Computed values

crystal, symmetry, system, functional, remark, result
In2NSb, P3m1, -, DFT (r2SCAN), -, density 6.536 g/cm³; mean distance to the nearest neighbour 2.411 Å; lattice constant a 3.392 Å; lattice constant c 27.95 Å; mean distance from the N site to its 4 nearest neighbours 2.138 Å
Ga3NAs2, I-4m2, -, PET-OMat-S (machine-learned potential), -, volume 19.1 Å³ per atom
Nb3WO8, P2/m, -, DFT (r2SCAN), doubtful: it includes the strain energy of another functional's geometry, formation energy -2.59 eV per atom
MnIrPt4Al2, R-3m, -, DFT (r2SCAN), doubtful: it includes the strain energy of another functional's geometry, formation energy -0.61 eV per atom
ZrSi2GeO8, P-1, -, mBJ, -, mean electron effective mass 0.78 electron masses
CoCu, P-6m2, -, DFT (PBE), -, lowest optical phonon at the zone centre (negative if imaginary) 114.6 cm⁻¹
Mo2SSe3, -, "2D slab, ε = +4% along the shortest lattice translation, zero transverse strain", DFT (PBE), -, "energy relative to the unstrained cell 15.38 meV/atom; uniaxial stress, positive in tension 3.907 N/m"
Li2CuAlN2, Pmn21, -, PET-MAD-S 1.6 (machine-learned potential), -, bulk modulus 122 GPa